We ran r2SCAN on orthorhombic InNi2Y2 (space group Cmmm, #65) and found that its √⟨u_a²⟩ of Y at 298 K is 0.087 angstrom, its RMS atomic displacement (Y, b axis, 298 K) is 0.085 angstrom, its rms displacement of Y along c at 298 K is 0.085 angstrom, its √⟨u_a²⟩ of Ni at 298 K is 0.089 angstrom, its RMS atomic displacement (Ni, b axis, 298 K) is 0.095 angstrom and its rms displacement of Ni along c at 298 K is 0.099 angstrom.